DFT results

Compound & Space group & Case & Functional & Substitution energy [eV] \\
\hline
CoO$_2$Se$_2$Sr$_2$Zn & Cm, No. 8 & sulfur at the oxygen position (S$_{\mathrm{O}}$) (next to 1 Zn), 1 in every 8 substituted & r²SCAN & 2.32 \\